* F6HfPb (space group No. 67): HSE06 hybrid DFT calculated smallest direct gap 6.64 eV, calculated E_g^SOC 6.09 eV, calculated min. direct gap (incl. SOC) 6.17 eV
* C10H10Br2Cl4CuN2 (space group C2/c): HSE06 hybrid DFT calculated smallest direct gap 3.09 eV
* copper(II) uranate (space group No. 14): HSE06 hybrid DFT calculated smallest direct gap 3.24 eV, calculated E_g^SOC 3.11 eV
* BaLaMnTe4 (space group No. 11): HSE06 hybrid DFT calculated smallest direct gap 0.76 eV
* Sr6Bi2AsN (space group P21/c): HSE06 hybrid DFT calculated smallest direct gap 1.00 eV, calculated E_g^SOC 0.72 eV, calculated min. direct gap (incl. SOC) 0.72 eV
* CaCo2O14P4 (space group No. 1): HSE06 hybrid DFT calculated smallest direct gap 2.51 eV
* pyrochlore F6Hg2Mn2S: HSE06 hybrid DFT calculated smallest direct gap 1.23 eV, calculated E_g^SOC 1.23 eV
* AgCu2PS4 (space group I-42m): HSE06 hybrid DFT calculated smallest direct gap 2.54 eV, calculated E_g^SOC 2.53 eV